First-principles data

- silver molybdate (Fd-3m): AM05 unit-cell parameter a 9.267 Å; vs experimental value: a = 9.26 Å (spinel)